Calculated properties

In2O3 in the amorphous state, O atom (bonded to 4 In; 3.82 Å from the defect) at an O vacancy (charge 0; the missing O was bonded to 3 In; nearest metals In at 1.9 Å, In at 2.4 Å, In at 3.1 Å, In at 3.7 Å and In at 3.8 Å) by r2SCAN (remark: not checked against measurements; a learned potential made the glass; the structure isn't a minimum in HSE06; it may ionize in a larger cell; includes a lasting rearrangement of the glass; with the core hole its sign may differ) -> O 1s binding energy shift without final-state effects, relative to the O average in the defect-free film 0.09 eV, change in the atom's initial-state O 1s binding energy on introducing the defect 0.06 eV